Simulation summary

crystal	system	functional	minimum Mg–S interatomic distance in charge state 0 [Å]
2H-molybdenum disulfide	Mg in an interstitial position (Mg_i)	r2SCAN+rVV10	2.46